crystal & case & functional & remark & ¹⁷O C_Q [MHz] \\
\hline
InGaZnO₄ (amorphous) & O atom (bonded to 2 In and 1 Ga at 1.89 to 2.10 Å), quenched sample no. 3, free of defects & LAK on r²SCAN geometries & such values missed their lab check; a learned potential made the glass & 5.32 \\